reaction Ti(CH3CH(CH2)CH3)F3* + H* → TiF3* + CH3CH(CH3)CH3* on Al-terminated γ-TiAl(110)
functional: harmonic transition-state theory on RPBE//rev-vdW-DF2
remark: a much lower path may exist
log10 of the forward rate constant in s⁻¹ (200 °C, per site at unit coverages): 2.6
log10 of the forward rate constant in s⁻¹ (300 °C, per site at unit coverages): 4.5
log10 of the forward rate constant in s⁻¹ (400 °C, per site at unit coverages): 5.9

the gas-phase dissociative ionization e⁻ + InMe(tBu) → InMe + tBu⁺ + 2 e⁻
functional: r2SCAN-D4//ωB97X-D3(BJ)
remark: not checked against measurements
thermochemical threshold energy at 0 K: 7.38 eV

amorphous In-Ga-Zn oxide (In:Ga:Zn = 2:2:1), Zn atom (bonded to 4 O at 1.91 to 2.09 Å), defect-free, quenched sample 6
functional: r2SCAN with semicore states
remark: such values missed their lab check; a learned potential made the glass; the sign means little, as η is near 1
quadrupole coupling C_Q of ⁶⁷Zn: 20.7 MHz

gaseous SnMe2(CF3), name: dimethyl(trifluoromethyl)tin
functional: ωB97X-D3(BJ)
Hirshfeld charge on the Sn atom: 0.39 e
Hirshfeld charge on each methyl ligand: -0.08 e
Hirshfeld charge on the trifluoromethyl ligand: -0.22 e
Hirshfeld spin population on the Sn atom: 0.72
Hirshfeld spin population on each methyl ligand: 0.1
Hirshfeld spin population on the trifluoromethyl ligand: 0.07

β-silicon carbide, carbon self-interstitial (C(i)), 3C polytype, charge +1, spin 1/2, about D2 symmetry, nucleus: Si with 4 C at 1.83 to 1.87 Å, 1.83 Å from the atom with the most spin, mean of 4 alike
functional: r2SCAN on HSE06 geometries
remark: the isotropic part lacks core polarization
isotropic ²⁹Si hyperfine coupling a: -53.5 MHz
axial ²⁹Si hyperfine coupling b (A∥ = a + 2b): -4.52 MHz

amorphous HfO2 with 6.7 OH per nm², tricarbonyl(trimethylenemethane)ruthenium adsorbed on a full inhibitor layer of butylphosphonic acid (bound by BuPO3H2 + OH* → PC4H10O3* + H2O; 3.3 per nm²), less one molecule per cell,, 1.19 nm² cell
functional: transition-state theory on rev-vdW-DF2//r2SCAN+rVV10
remark: not checked against measurements; one patch of a glass that a learned potential made; with estimated vibrations
Arrhenius activation energy of molecular desorption (250 °C): 0.75 eV
log10 of the rate constant of molecular desorption in s⁻¹ (150 °C): 8.6
log10 of the rate constant of molecular desorption in s⁻¹ (250 °C): 10.3
log10 of the rate constant of molecular desorption in s⁻¹ (350 °C): 11.4

indium gallium zinc oxide in R3m, cobalt at the indium position (Co(In)), ordered model, q = 0, orientational average
functional: PBEsol (partly with r2SCAN force constants) + T-matrix and Boltzmann transport
remark: the same calculation in r2SCAN missed its lab check; the real, disordered material conducts heat much less well
lattice thermal conductivity at 300 K (1e17 defects/cm³): 23.2 W/(m K)
lattice thermal conductivity at 300 K (1e18 defects/cm³): 23.2 W/(m K)
lattice thermal conductivity at 300 K (1e19 defects/cm³): 23.0 W/(m K)
lattice thermal conductivity at 300 K (1e20 defects/cm³): 21.5 W/(m K)
lattice thermal conductivity at 300 K (1e21 defects/cm³): 15.4 W/(m K)

gaseous Rh(EtCp)(CO)2
functional: PBE0-D3(BJ)
shortest Rh-C distance (centre to ligand): 1.846 Å
longest Rh-C distance (centre to ligand): 2.285 Å
intrinsic atomic orbital charge on the central Rh: 0.54 e
Bader charge on the central Rh: 0.47 e

gas-phase reaction TaEt5 → TaEt4 + Et
functional: a collision-limit estimate on PBE0-D3(BJ)
remark: not checked against measurements
log10 of an upper bound on the high-pressure rate constant in s⁻¹ (200 °C): -1.3
log10 of an upper bound on the high-pressure rate constant in s⁻¹ (300 °C): 2.6
log10 of an upper bound on the high-pressure rate constant in s⁻¹ (400 °C): 5.2

alpha-molybdenum disilicide, iron at the molybdenum position (Fe(Mo))
functional: RPBE
remark: not checked against measurements
relaxation volume: -3.6 Å³
local moment on the solute: 1.5 μB
change in the total moment from the defect: 1.8 μB
slope of the formation energy with tensile biaxial strain in the (001) plane: 55 meV/%
slope of the formation energy with tensile strain under uniaxial stress along [100]: 21 meV/%

amorphous ternary oxide containing indium and zinc in a mole ratio of 2 to 1, O atom (bonded to 1 In and 3 Zn; 2.93 Å from the defect) at an O vacancy holding two H (charge 0; as two H on metals; the missing O was bonded to 2 In and 2 Zn; nearest metals In at 2.1 Å, Zn at 2.2 Å, Zn at 2.3 Å, In at 2.3 Å and Zn at 3.3 Å)
functional: r²SCAN
remark: such values missed their lab check; a learned potential made the glass
quadrupole coupling C_Q of ¹⁷O: -1.61 MHz
field-gradient asymmetry η: 0.20

Mo(110) (clean surface), reaction MoOF4 → MoOF3* + F* at a full inhibitor layer of bis(dimethylamino)dimethylsilane (bound by SiMe2(NMe2)2 → SiC6H17N2* + ½ H2; 2.0 per nm²), supercell area of 1.54 nm²
functional: r2SCAN+rVV10
remark: the inhibitors move aside, over an unknown barrier
Bader charge of the reacting F atom at the transition state: -0.75 e

SnCuZr in Pnma, structure optimized with r2SCAN, axes chosen so that c > a > b
functional: r2SCAN + Boltzmann transport with a constant mean free path
remark: not checked against measurements
transverse orbital magnetoresistance Δρ/ρ (averaged over three axes, with field times mean free path at 100 T nm): 1.3 %
transverse orbital magnetoresistance Δρ/ρ (averaged over three axes, with field times mean free path at 1000 T nm): 40 %
longitudinal orbital magnetoresistance Δρ/ρ (averaged over three axes, with field times mean free path at 100 T nm): 0.75 %
longitudinal orbital magnetoresistance Δρ/ρ (averaged over three axes, with field times mean free path at 1000 T nm): 22 %

reaction RhCp(CO)2* + O* → RhCp(CO)* + CO2* on Rh(211)
functional: r2SCAN+rVV10//rev-vdW-DF2
remark: the same calculation in rev-vdW-DF2 missed its lab check; a bond is so stretched that an adsorbate may be little more than its pieces; the saddle is only one stage's, and another may be higher; the barrier may be far too high, as the path may not begin at the reactant's lowest pose; DFT didn't follow the whole path; the slab's lower magnetic state isn't used
activation barrier from the separately adsorbed reactants: 1.59 eV

AlOF in the amorphous phase, reaction Al(C2H5)2* + F* + Zn(C2H5)2(g) → Al(C2H5)3* + ZnF(C2H5)(g) at a top Al atom (originally bonded to 4 F and 2 O), on a reconstructed surface, cell area 1.39 nm²
functional: RPBE//r2SCAN+rVV10
remark: not checked against measurements; a state may be metastable; one site of one small amorphous model
reaction energy of the ligand's uptake: 1.91 eV

GaN (P63mc) with Ge on 2.08% of the Ga sites (9.2×10²⁰ cm⁻³), periodic array of neutral dopants, at the undoped r2SCAN lattice
functional: r²SCAN
remark: not checked against measurements
mean linear lattice strain if the cell were freed: 0.131 %
lattice strain along c if the cell were freed: 0.208 %
lattice strain perpendicular to c if the cell were freed: 0.092 %
linear lattice strain per dopant density: 1.43 Å³
theoretical change in the band gap from the dopants' lattice strain alone: -0.030 eV

splitting of CCHCHCCHC* into CCHCHC* and CHC* on the (0001) face of ruthenium with preadsorbed oxygen at 9.8 × 10¹⁴ cm⁻², A = 1.02 nm²
functional: RPBE//rev-vdW-DF2
remark: not checked against measurements
reaction energy (each species adsorbed separately): 0.33 eV

aqueous cleavage of the Si-N bond of Si(OH)2-NH in the ring Si(OH)2NH(SiH2NH)3 (a cluster model of silicon nitride) by water, microsolvated by 3 additional waters, in pure water, associative channel
functional: PBE0-D3(BJ)/SMD//B3LYP-D4
remark: this method missed its lab check
Gibbs energy of the product complex relative to the separated reactants (25 °C): -15.6 kJ/mol

gaseous Ir(PMe3), name: (trimethylphosphine)iridium
functional: ωB97M-V//ωB97X-D3(BJ)
ground-state spin multiplicity: 2

perovskite SrTiO3 with 1 Ti replaced by Hf in a supercell of 4 formula units, (001) film biaxially strained by -1%, space group P1, axes apc ≤ bpc, single-domain state at 0 K, mechanically clamped
functional: LDA
remark: the same calculation in r2SCAN+rVV10 missed its lab check; functionals give different space groups; for one orientation of the dopants; the cell is polar, so this may be a frozen ferroelectric's response; omits the quantum motion that keeps real SrTiO3 non-polar
permittivity between fields of ±1 MV/cm (normal to the film): 52.3
polarization induced by 1 MV/cm (normal to the film, in the stiffer sense): 3.80 μC/cm²
energy density stored at 1 MV/cm (normal to the film, in the stiffer sense): 1.85 J/cm³

decomposition of adsorbed Co(CH2CHCH2)(CO) to adsorbed Co(CO) and adsorbed CH2CHCH2 on Co/Si-terminated CoSi(100)
functional: harmonic transition-state theory on RPBE//rev-vdW-DF2
remark: the saddle has no imaginary mode on a rigid slab
log10 of the forward rate constant in s⁻¹ (200 °C): 4.7
log10 of the forward rate constant in s⁻¹ (300 °C): 6.3
log10 of the forward rate constant in s⁻¹ (400 °C): 7.4
log10 of the backward rate constant in s⁻¹ (300 °C, per site at unit coverages): 8.1

the gas-phase dissociative electron attachment e⁻ + SnCl2Br → SnCl2⁻ + Br
functional: B2GP-PLYP-D3(BJ)//ωB97X-D3(BJ)
remark: not checked against measurements
thermochemical threshold energy at 0 K: -0.28 eV

rutile TiO2 with 2 Sc for Ti and 1 O vacancy in 8 formula units, lowest arrangement found, stress-free, space group Imm2, the ideal rutile cell's axes a ≤ b
functional: PBEsol
remark: not checked against measurements
lattice constant a: 4.650 Å
lattice constant b: 4.650 Å
lattice constant c: 3.045 Å
volume per formula unit: 32.85 Å³
largest deviation of a cell angle from 90°: 3.8 degrees

zincblende gallium arsenide, antimony at the gallium position (Sb(Ga)), in the q = 0 charge state
functional: r²SCAN
remark: such values missed their lab check, which had only other elements; one k-point can split like atoms by about 0.3 eV
initial-state Ga 2p binding-energy shift from the perfect crystal (mean over 3 atoms 3.9 Å from the defect's centre): 0.02 eV
initial-state Ga 2p binding-energy shift from the perfect crystal (mean over 6 atoms 4.1 Å from the defect's centre): -0.07 eV
initial-state Ga 2p binding-energy shift from the perfect crystal (mean over 3 atoms 4.2 Å from the defect's centre): 0.12 eV